Calculated properties

Compound  Symmetry  Functional  Remark  net magnetization [μB/atom]
MnTi2O6  Pnnm  r2SCAN  -  0.0
Sc5GaGe2  Cmcm  r2SCAN  -  0.0
triclinic BiAsO₃  No. 2  r2SCAN+D4  -  0.0
K3AgCO3  P63/mmc  r2SCAN  the magnetic order is undecided  0.1
tetragonal Y₅Sb₄Se  No. 87  r2SCAN  -  0.0
TiSiTe  P4/nmm  r2SCAN+D4  -  0.0
trigonal BiInSnGeTe₆  No. 147  r2SCAN+rVV10  -  0.0
tetragonal Ru₄Si₃  No. 139  r2SCAN  -  0.0
tetragonal SnBi₄Sb₄Se  No. 79  r2SCAN+rVV10  -  0.0
Co3Mn5O16  Cm  r2SCAN+U  -  0.1
tetragonal ZnBiSb  No. 92  r2SCAN  -  0.0
tetragonal In₂AlSb₃  No. 119  HSEsol  -  0.0
tetragonal MoAlP  No. 129  r2SCAN  -  0.0
trigonal Th₂Pt₂Au₂InSn  No. 164  PBEsol  -  0.0
orthorhombic LuBiTe₃  No. 70  r2SCAN  -  0.0
rhombohedral LaBi₃Sn₃Se₃S₉  No. 161  r2SCAN  -  0.0